Formula; Functional; Remark; Result
lone V ad-atom on Ru(0001); r2SCAN+rVV10; the program warned about an electronic state; "closest Ru separation at the diffusion saddle point (lowest-barrier hop) 2.21 Å; hTS of the easiest hop (zero at the clean surface's outermost atom) 1.69 Å; net atomic charge from Bader analysis at the saddle of the easiest hop 0.83 e; magnitude of the adatom's Hirshfeld magnetic moment (spin only) at the easiest hop's transition state 1.02 μ_B"
single Zr atom adsorbed on clean RuAl(110); rev-vdW-DF2; -; "closest Ru separation at the energetically most favourable adsorption site 2.40 Å; zad − z_top(clean) at the lowest-energy site 1.88 Å; Bader charge q in the most favorable site 0.90 e; abs(μ_spin) on the adatom (Hirshfeld, lowest site) 0.00 μ_B"